Simulation summary

At the rev-vdW-DF2 level, Mo((CH3)3CN)2Cl2 adsorbed on Mo(110) precovered with 11.4 O per nm² (1.75 nm² cell) (remark: the layer rearranges into a higher form than its reference, and a lower one may exist; it may split as it lands; the layer has a lower arrangement that the search missed) shows a maximum C-N bond length within the adsorbate of 1.55 angstrom and a maximum Mo-Cl bond length within the adsorbate of 2.61 angstrom. At the TASK level, S-on-O substitution near the interface between an amorphous HfO2 overlayer and a WS2 monolayer (at a depth of 0.7 Å in amorphous HfO2 from interface 1, 2-fold coordinated by Hf) (remark: one site in one model; shallow levels aren't counted) shows a stable charge q (EF at the ML WS2 VBM) of 2 e and a net charge of the most stable defect state when the Fermi level is aligned with the CBM of the WS2 monolayer of 0.00 e. At the optB88-vdW//rev-vdW-DF2 level, the reaction Si2Cl6* → SiCl2SiCl3* + Cl* on Ni-terminated δ-Ni2Si(100) (axes b < a < c) precovered with 1.9 CH2CHCH2 per nm² (1.05 nm² cell) (remark: the same calculation in rev-vdW-DF2 missed its lab check on clean surfaces' barriers; the saddle is mainly another motion than the bond's breaking) shows an activation barrier relative to the adsorbed reactant of 0.29 eV. According to r2SCAN on HSE06 geometries, the silicon-oxygen pair (Si_{In}–O_{P}) in cubic InP (space group F-43m) (charge +1, spin 1/2, about Cs symmetry, nucleus: In with 4 P at 2.55 to 2.59 Å, 4.19 Å from the atom with the most spin, mean of 2 alike) (remark: this charge is never the stable one; the isotropic part lacks core polarization; in a test radical the isotropic part was over 25% off the all-electron value) has a ¹¹⁵In isotropic hyperfine constant of 62.2 MHz and a ¹¹⁵In dipolar hyperfine coupling T (A∥ = A_iso + 2T) of 2.77 MHz. According to GGA-PBEsol, the step along [010] on the (100) surface of cubic W (space group Im-3m) (vicinal (501), 7.9 Å terraces, step height 1 ML, no reconstruction, avg. over W sites with CN = 13 for r_cut = 3.28 Å) has an outward relaxation perpendicular to the vicinal surface relative to the bulk-terminated position of 0.02 angstrom, an average relative bond-length change Δd/d_bulk of -0.6 % and an occupied d-band center relative to the Fermi level of -3.00 eV. According to rev-vdW-DF2 + harmonic transition-state theory, nitrogen outdiffusion at the ruthenium (10-11) surface (weakest-bound of 7 N adatoms per supercell (10.6 atoms/nm²), from its preferred site 2.15 to 4.3 Å below the surface to its preferred subsurface site in the top 2.15 Å, others still adsorbed) (remark: not checked against measurements) has a log10 k (k in s⁻¹) at 200 °C of 4.9, a log10 k (k in s⁻¹) at 300 °C of 6.3 and a log10 k (k in s⁻¹) at 400 °C of 7.3. According to transition-state theory on r2SCAN+rVV10, the reaction SiH2(g) + CH3* → CH2(SiH3)* (insertion in a surface bond) at a surface Si atom on otherwise H-covered 4H-SiC(11-20) (a neighbouring C bears H, 1.07 nm² cell) (remark: not checked against measurements) has a log10 of the reaction rate per free site (s⁻¹) from the gas phase at 1 Torr and 1100 °C of 2.2, a log10 of the reaction rate per free site (s⁻¹) from the gas phase at 1 Torr and 1350 °C of 2.4, a log10 of the reaction rate per free site (s⁻¹) from the gas phase at 1 Torr and 1600 °C of 2.6 and a common logarithm of the rate coefficient in s⁻¹ for reaction from the adsorbed state at T = 1100 °C of 10.4. According to GGA-PBEsol, the W monomer on Cu(111) with a quarter of the first-layer atoms replaced by Pd (remark: not checked against measurements; the added element's arrangement is assumed) has an activation energy for adatom hopping along the easiest direction of 0.176 eV. At the r2SCAN+rVV10 level, CO/Re(0001), clean surface (molecular adsorption, coverage 0.95 nm⁻²) (remark: this method missed its lab check) shows a ΔE_ads (negative means binding) of -2.16 eV. According to r²SCAN, Pt on Si's site next to Sn on Si's site in diamond cubic Si (space group Fd-3m) (in its lowest form at each charge) (remark: the spin is unsure) has an ε(+1/0) − Ev of 0.25 eV, a pressure coefficient of ε(+1/0) − EV of -7 meV/GPa and a pressure derivative of the (+1/0) level depth below the conduction-band minimum of -11 meV/GPa. According to r2SCAN+rVV10, the etch step Br2(g) → Br (on 1 Hf and 1 O) + Br (on 2 Hf), with the surface's Hf-O formed, and Hf-O parted (Br2 breaking its Br-Br bond) on clean monoclinic HfO2(001) surface (A = 1.06 nm² per surface cell) (remark: the surface is metastable, as it has a lower form) has a zero-point correction to the adsorption energy before reaction of 0.02 eV and a difference in zero-point vibrational energy between the product and the separated reactants of 0.02 eV. At the r²SCAN level, O vacancy with added N near the amorphous HfO2/amorphous InGa3Zn2O8 interface (1.4 angstroms inside the InGa3Zn2O8 (amorphous) from interface 1) (remark: one site in one model; one charge is only metastable; the glass itself may hold the carrier; the defect moves or rebonds away from this site; a nearby site is lower; a lower state of another sort isn't counted; includes a wider rearrangement of the stack; an unsure charge correction; the same calculation in HSE06 missed its lab check) shows an E(+3/+2) − EV, with EV of amorphous InGa3Zn2O8 of 1.91 eV. According to r²SCAN, substitutional Cl on the O site in amorphous In-Zn-O (In:Zn = 2:1) (O site, d(O–In) = 2.11, 2.14, 2.16 Å and d(O–Zn) = 2.39 Å in the defect-free cell) (remark: a learned potential made the glass; not checked against measurements; one site in one model) has a Fermi level, counted upwards from the conduction band minimum, at which the ion takes two electrons and parts into a neutral O vacancy and a distant ion (charge +1) of 0.98 eV. At the r²SCAN level, vacancy-mediated tungsten diffusion in tetragonal Al3Ru2 (space group I4/mmm) (substitutional on the Ru site, paired with a Ru vacancy, chemical potentials limited by the elemental phases or spontaneous vacancy formation, competing compounds neglected) (remark: this method missed its lab check; an upper bound; diffusion in real samples may be far faster) shows a Ru-rich activation energy for diffusion via equilibrium vacancies of 5.68 eV and an Al-rich activation energy for diffusion via equilibrium vacancies of 3.76 eV. At the PBEsol on HSE06 geometries level, gallium-site tungsten in monoclinic ZnGaInO4 (space group P2/m) (Ga and Zn ordered in rows, charge +2, spin 1/2, about Cs symmetry, nucleus: Ga with 4 O at 1.87 to 1.92 Å, 3.26 Å from the atom with the most spin) (remark: sensitive to the k-mesh) shows an e²qQ/h for ⁶⁹Ga of -10.8 MHz and a net spin within the atom's Voronoi cell of 0.027 electrons. According to HSE, the zirconium-yttrium pair (Zr_{Al}–Y_{Al}) in 2H-AlN (lowest-energy configuration for each charge state) (remark: not checked against measurements) has a (+1/0) charge transition level above the VBM at -1.5% hydrostatic volume change of 4.353 eV, a (+1/0) charge transition level above the VBM at +1.5% hydrostatic volume change of 4.316 eV, a (+1/0) charge transition level above the VBM at -2% biaxial strain in the (001) plane of 4.644 eV, a (+1/0) charge transition level above the VBM at +2% biaxial strain in the (001) plane of 4.031 eV, a Fermi level above EV at which the stable charge state changes between +1 and 0, for the lowest-energy defect orientation at -1% strain under uniaxial stress along [100] of 4.385 eV and a Fermi level above EV at which the stable charge state changes between +1 and 0, for the lowest-energy defect orientation at +1% strain under uniaxial stress along [100] of 4.259 eV.